Calculated properties

Calculations on the (111) surface of BaY2O4 in Fd-3m (ending in half a plane of Y over Ba, from the bulk band edges) with HSE06 yield an electron affinity χ of -2.15 eV.
With r²SCAN+U, we obtain for a random alloy of SrV0.75Ge0.25O3 in Pm-3m a formation energy of -2.85 eV/atom.
With r²SCAN, we obtain for a disordered solid solution of ZnTi0.625Ge0.375O3 in R-3, no. 148 a formation energy of -2.30 eV/atom.
Calculations on Mn2La3Sb3O14 (10-14) in R-3m, no. 166 (top layer a half layer of O, then La2Sb2O6, from the bulk band edges) with r²SCAN+U yield an ionization potential (IP) of 5.57 eV.
With r²SCAN with HSE06 band edges, we obtain for the point defect Nb_Ti in TiNaCsO3 in Cmcm, no. 63 (remark: further charges may be stable) a PL FWHM (300 K, hole capture, initial charge 0) of 0.66 eV.
With r²SCAN+rVV10, we obtain for a disordered solid solution of Pb0.109Mg0.891S in Fm-3m, no. 225 a mixing enthalpy of 46.6 meV per atom, a regular solution parameter Ω of 0.959 eV per shared site, a crystallographic density Dx of 3.42 g/cm³ and a relative volume deviation from Vegard's law of 1.1 %.
With r²SCAN, we obtain for Mo3Dy2Si4 (010) in P21/c, no. 14 (top layer DyMo, then Si) a surface energy per unit area of 2.15 J/m2.
Calculations on a Ti_Hf-Si_Hf pair in HfSiO4 in I41/amd, no. 141 with PBE0 yield a pair binding energy (Si_Hf^+ + Ti_Hf^0 -> (Si_Hf-Ti_Hf)^+, positive means attraction) of 0.37 eV, a pair binding energy (Si_Hf^0 + Ti_Hf^0 -> (Si_Hf-Ti_Hf)^0, positive means attraction) of 0.29 eV, a pair binding energy (Si_Hf^0 + Ti_Hf^- -> (Si_Hf-Ti_Hf)^-, positive means attraction) of 0.44 eV, a pair binding energy (Si_Hf^- + Ti_Hf^- -> (Si_Hf-Ti_Hf)^2-, positive means attraction) of 0.16 eV and a pair binding energy (Si_Hf^2- + Ti_Hf^- -> (Si_Hf-Ti_Hf)^3-, positive means attraction) of -0.30 eV.
Calculations on the point defect W_i in WZn2O4 in C2/c, no. 15 with r²SCAN with HSE06 band edges (remark: further charges may be stable) yield an ε(3+/2+) − Ev of 0.30 eV and an Ec − ε(3+/2+) of 1.57 eV.
Calculations on ordered GaSb0.125As0.875 (100) in F-43m, no. 216 (top layer a half layer of Ga, then 4 As, from the bulk band edges) with r²SCAN yield an electron affinity χ of 3.84 eV.
Calculations on Sc-site vanadium in Mo3Sc2O12 in Pbcn, no. 60 (Δμ at the growth limit of lowest defect ΔHf) with r²SCAN with HSE06 band edges (remark: further charges may be stable) yield a formation energy at the VBM for charge state +2 of -4.41 eV, a formation energy at the VBM for charge state +1 of -2.49 eV, a formation energy at the VBM for charge state 0 of 0.29 eV and a formation energy at the VBM for charge state -1 of 4.36 eV.
With HSE06, we obtain for Ir2CaP2 (10-11) in P3221, no. 154 (top layer Ir, then P, from the bulk band edges) an ionization potential (IP) of 4.67 eV.
With r²SCAN+rVV10, we obtain for ScMgYSe4 (001) in Imma, no. 74 (top layer a half layer of Mg, then 2 Se and, on the other side, top layer a half layer of Mg, then Sc2Se4) a mean surface energy γ of 0.63 J/m2 and a mean surface stress (fxx + fyy)/2 (tension positive) of 0.9 N/m.
With HSE06, we obtain for a vacancy of Se next to interstitial H in 2H-WSe2 in P63/mmc a pair binding energy (EF at the VBM, positive means attraction) of 1.02 eV, a pair binding energy (EF at midgap, positive means attraction) of 1.34 eV, a pair binding energy (EF at the CBM, positive means attraction) of 1.91 eV and a pair binding energy (neutral defects, positive means attraction) of 1.79 eV.
Calculations on the point defect F_O in Li2GeO3 in Cmc21, no. 36 (8b (0.15, 0.18, 0.4)) with r²SCAN with HSE06 band edges yield a ZPL (h⁺ capture at q = -1) of 3.88 eV, a Franck–Condon shift for hole capture at charge -1 of 1.48 eV, a mean phonon energy ħω for hole capture at q = -1 of 56 meV, a lower-bound Huang-Rhys factor for capture of a hole by the defect with charge -1 of 26.5, a classical hole capture barrier from the configuration coordinate diagram (initial charge -1) of 0.97 eV and an emission peak energy for radiative hole capture in charge state -1 of 2.40 eV.
Calculations on the point defect Mg_Al in CaAlO4B in Ccc2, no. 37 (Δμ at the growth limit of lowest defect ΔHf) with r²SCAN with HSE06 band edges (remark: further charges may be stable) yield a formation energy at the VBM for charge state 0 of 2.17 eV and a formation energy at the VBM for charge state -1 of 4.55 eV.
With r²SCAN+U, we obtain for NiLa4LiO8 (110) in Cmmm, no. 65 (top layer a half layer of Li, then La) a site-projected magnetic moment of the outermost Ni atoms of 0.93 Bohr magnetons.
With r²SCAN+rVV10 with HSE06 band edges, we obtain for Pd vacancy in Pd3P2S8 in P-3m1 a no. of unpaired e⁻ (charge +1) of 1, a no. of unpaired e⁻ (charge -1) of 1 and a no. of unpaired e⁻ (charge -2) of 0.00.
Calculations on Ti/Y site exchange in TiYSi in P4/nmm, no. 129 (charge: 0) with r²SCAN yield a formation energy of a close antisite pair of 2.01 eV.
With r²SCAN, we obtain for Al2CoFe (101) in I4/mmm, no. 139 (top layer a half layer of Fe, then Al) a half the trace of the surface stress tensor (tensile positive) of 2.5 N/m.
With r²SCAN, we obtain for NiAs-type CrSb (10-11) (top layer Cr, then Sb) a work function Φ of 3.64 eV.
Calculations on the point defect Cl_O in VScO4 in Cmcm, no. 63 (Wyckoff site 8f, x = 0, y = 0.24, z = 0.04) with r²SCAN with HSE06 band edges (remark: further charges may be stable) yield an ε(+/0) − Ev of 3.27 eV and an Ec − ε(+/0) of 1.36 eV.
With r²SCAN, we obtain for the (100) surface of Sr2RuO5 in Pnma (ending in 2 O over Sr (out of SrRu), O, Ru (out of SrRu) and SrO) a site-projected magnetic moment of the outermost Ru atoms of 0.62 Bohr magnetons.
Calculations on the point defect F_O in Li2Mg2S3O12 in Pbcn, no. 60 (on the 8d position, fractional coordinates 0.06, 0.45, 0.64) with r²SCAN with HSE06 band edges yield an ε(0/-) − Ev of 3.88 eV and an Ec − ε(0/-) of 3.89 eV.